Computed values

MgHgTe2 (I-42d), (110) surface; r²SCAN+rVV10; E_vac − E_VBM 5.61 eV